formula & space group & theory & result \\
\hline
PuHgRbS3 & Cmcm & r2SCAN+rVV10 & calculated electronic band gap 0.6 eV \\
AgBiS2 & I41/amd & r2SCAN meta-GGA & electron effective mass for density of states calculations 1.3 m_e; NC (300 K) 3.8e+19 cm^-3; energy difference between the first and second conduction bands 0.00 eV; effective hole mass 0.45 m_e; density-of-states mass md* for holes 2.8 m_e; valence-band effective DOS at 300 K 1.2e+20 cm^-3 \\
Sn3InAg4Sr2 & P-4m2 & r2SCAN meta-GGA & imaginary part of the interband dielectric function at 0.5 eV 59; imaginary part of the interband dielectric function at 0.75 eV 35; imaginary part of the interband dielectric function at 1 eV 21; imaginary part of the interband dielectric function at 1.25 eV 19; imaginary part of the interband dielectric function at 1.5 eV 17; imaginary part of the interband dielectric function at 2 eV 7.6 \\
Ti2CeNaO6 & Pmn21 & r2SCAN+U & n(O 2p) per atom summed over filled states 4.9; DOS-weighted average of E − E_VBM over occupied O 2p states -4.16 eV \\
UAlRbS4 & P-1 & r2SCAN+rVV10 & valence-band effective DOS at 300 K 9.6e+20 cm^-3; spacing between the uppermost valence band and the next one of like spin 0.00 eV; separation of the valence-band edges of the two spin channels 0.73 eV \\
C13H8N2O5 & P-1 & r2SCAN+rVV10 & effective mass of electrons at an angle of 20° to the crystallographic a axis 5.2 m_e; electron effective mass at 14° from [011] 7.3 m_e; electron effective mass at 16° from [1−11] 12 m_e \\
CaNaOF & P4/mmm & r2SCAN with spin–orbit coupling & spin-orbit-induced spin splitting in the valence band 0.00 meV; α (VB spin splitting) 0.00 eV Å; spin-splitting energy ΔE (CB) 0.00 meV; spin-splitting strength α in the conduction band 0.00 eV Å \\
Zn3PdBa3 & C2/m & r2SCAN meta-GGA & worst-axis resistivity scaling figure of merit ρ0 × λ 42.7 ×10⁻¹⁶ Ω m² \\
C10H10ClN3O2S & P-1 & r2SCAN meta-GGA & r2SCAN-calculated gap in the absence of spin-orbit effects 1.99 eV \\
InPtNiZr & F-43m & r2SCAN meta-GGA & Drude plasma frequency 4.64 eV; root mean square (RMS) electron velocity on the Fermi surface 4.57 ×10⁵ m/s; interconnect figure of merit ρλ 10.7 ×10⁻¹⁶ Ω m² \\
Rb2CoNp3O12 & R-3m & r2SCAN meta-GGA & electron effective mass for density of states calculations 28 m_e; NC (300 K) 3.6e+21 cm^-3; ΔE to next CB (same spin) 0.48 eV; energy offset to the CBM of the other spin channel 0.03 eV; effective hole mass 40 m_e; density-of-states mass md* for holes 20 m_e \\
BiSnAsS & Pmm2 & r2SCAN+rVV10 & worst-axis resistivity scaling figure of merit ρ0 × λ 333 ×10⁻¹⁶ Ω m² \\